According to LDA, V2B in I4/mcm (remark: doubtful: it includes the strain energy of another functional's geometry) has a ΔE_f of -0.60 eV per atom.
At the vdW-DF-cx level, Ir4CuZnGa2 in P4/mmm (remark: doubtful: it includes the strain energy of another functional's geometry) shows a ΔE_f of -0.24 eV per atom.
At the r2SCAN level, TlGeSbBr6 in P312 shows a ΔE_f of -0.82 eV per atom.
According to PBEsol, Li2InGaSe2Te2 in P1 has a ΔE_f of -0.67 eV per atom.
According to MACE-MPA-0 (machine-learned potential), Ag4Zn3 in I4/mmm (remark: doubtful: it relaxed to a cell whose proportions differ from the given one's by over 8%) has a ΔE_f of -0.03 eV per atom.
At the r2SCAN-L level, HfCrAu6 in P4/mmm (remark: not the ground state) shows a ΔE_f of -0.09 eV per atom.
According to SCAN+rVV10, CaMgPd2Si2 in P-3m1 (remark: doubtful: it includes the strain energy of another functional's geometry) has a ΔE_f of -0.74 eV per atom.
At the r2SCAN+rVV10 level, SnMoS2Se2 in C2/m shows a ΔE_f of -0.47 eV per atom.
At the HSE06 level, Mo3InC2 in P63/mmc shows a ΔE_f of 0.05 eV per atom.
According to vdW-DF3-opt1, W8Zn in I4/mmm (remark: doubtful: it includes the strain energy of another functional's geometry) has a ΔE_f of 0.14 eV per atom.
According to MACE-MPA-0 (machine-learned potential), SrZnSi2O6 in R-3 has a ΔE_f of -2.60 eV per atom.
According to PBEsol, Fe7Ni in Pmmm has a ΔE_f of 0.03 eV per atom.
At the HSE06 level, La3Mg4Y in P4/mmm shows a ΔE_f of -0.15 eV per atom.
At the PBEsol level, In2Au4SbBi in Cmme shows a ΔE_f of -0.07 eV per atom.
According to RPA@r2SCAN, Ta2Ag in Fmmm has a ΔE_f of 0.16 eV per atom.
At the PET-OMat-S (machine-learned potential) level, PtCo8 in I4/mmm shows a ΔE_f of -0.01 eV per atom.
According to PET-OMat-S (machine-learned potential), Mg6FeCoC8 in P-1 has a ΔE_f of 0.19 eV per atom.
At the LDA level, Ca3ZnTaNbO9 in P3m1 (remark: doubtful: it includes the strain energy of another functional's geometry) shows a ΔE_f of -3.11 eV per atom.
At the LDA level, Ca2MgPt4Al3 in P-4m2 (remark: doubtful: it includes the strain energy of another functional's geometry) shows a ΔE_f of -0.96 eV per atom.
At the PET-OMat-S (machine-learned potential) level, Pt2ZnGa2 in P-3m1 shows a ΔE_f of -0.58 eV per atom.
According to BEEF-vdW, Co4AuSn5 in P4/mmm (remark: doubtful: it includes the strain energy of another functional's geometry) has a ΔE_f of 0.19 eV per atom.
At the PET-OMat-S (machine-learned potential) level, SrPb2SnTe4 in P4/mmm shows a ΔE_f of -0.71 eV per atom.
According to PBEsol, Tl2VSCl5 in I4mm has a ΔE_f of -0.99 eV per atom.
At the PET-OMAD-S (machine-learned potential) level, Sr2Ir in Fm-3m shows a ΔE_f of -0.02 eV per atom.
At the PBEsol level, CuAsSe4 in C2/m shows a ΔE_f of -0.03 eV per atom.
According to HSE06, Ca2Ta3O8 in C2/m (remark: doubtful: it includes the strain energy of another functional's geometry) has a ΔE_f of -2.87 eV per atom.
According to RPA@r2SCAN, HfNb3Mo3Al in R3 has a ΔE_f of -0.09 eV per atom.
According to SevenNet-l3i5 (machine-learned potential), Co4PtNi4 in I4/mmm has a ΔE_f of -0.09 eV per atom.
At the PBEsol level, Y2BiTe in Imma shows a ΔE_f of -1.19 eV per atom.
According to PET-OMat-S (machine-learned potential), Nb3Cr2 in P4/mmm has a ΔE_f of 0.07 eV per atom.
At the HSE06 level, Fe3Pt in P2/m (remark: doubtful: it includes the strain energy of another functional's geometry) shows a ΔE_f of -0.26 eV per atom.
According to PBEsol, LaAlTa2O8 in P2 has a ΔE_f of -3.05 eV per atom.